Simulation summary

r2SCAN gives a (100)-oriented surface of tetragonal intermetallic Th2Pd2In [P4/mbm, No. 127] (3.9 Å thin film) a mean distance to the nearest neighbour of 2.840 Å, a distance between the film's outermost nuclei of 2.060 Å and a shortest distance between two atoms of 2.805 Å.
r2SCAN gives the (010) surface of FePt3Ga [C2/c] (7.2 Å film) a mean distance to the nearest neighbour of 2.584 Å, a distance between the film's outermost nuclei of 5.566 Å and a shortest distance between two atoms of 2.544 Å.